DFT results

| Crystal | Symmetry | Case | Functional | Remark | Formation enthalpy [eV atom⁻¹] |
|---|---|---|---|---|---|
| Hg2PbBi5 | Cm | - | PET-OMat-S (machine-learned potential) | doubtful: it relaxed to a cell whose proportions differ from the given one's by over 8% | 0.09 |
| CuCo₅Ti₆ | Immm | - | BEEF-vdW | doubtful: it includes the strain energy of another functional's geometry | -0.30 |
| AlGa₅Co₆ | Cmmm | - | MACE-MPA-0 (machine-learned potential) | - | -0.35 |
| In₅Ni₄Fe | P4/mmm | - | DFT (r2SCAN) | - | -0.04 |
| LaO₂ | P4₂/mnm | - | RPA@r2SCAN | doubtful: a missing or small moment may come from starting with too little spin, or none | -2.56 |
| BaTi2HfO6 | P4/mmm | - | rMS-RPBEl | doubtful: it includes the strain energy of another functional's geometry | -2.53 |
| HRhS2 | Pmn21 | - | DFT (LDA) | - | -0.49 |
| W₇Mn₂ | P3̄m1 | - | DFT (r2SCAN) | - | 0.16 |
| Ta₂SiSeTe | P3m1 | - | HSE06+D3(BJ) | doubtful: it includes the strain energy of another functional's geometry | -0.48 |
| W2MoS2Se2Te2 | P3m1 | - | rev-vdW-DF2 | - | -0.53 |
| V₂CSn | Ama2 | - | hybrid DFT (HSE06) | doubtful: it includes the strain energy of another functional's geometry | 0.55 |
| Fe₆BP₂ | P6̄2m | spins ferromagnetic | RPA@PBEsol | doubtful: it includes the strain energy of another functional's geometry | -0.33 |